DFT results

Crystal	Symmetry	Theory	Result
K2Se5	C2/m	PBEsol	harmonic average of the effective mass of holes over crystal directions 0.408 m_e
RuRhFe2P4	Pm	TM	magnetic moment per atom 0.06 μ_B/atom